Calculated properties

## Zr2AsTe2 [R-3m]
r2SCAN+D4 results
formation energy: -1.2 eV/atom

## silver thiophosphate (Ag3PS4) [Pmn21, no. 31]
DFT (r2SCAN) results
shear modulus: 11 GPa
Young's modulus: 32 GPa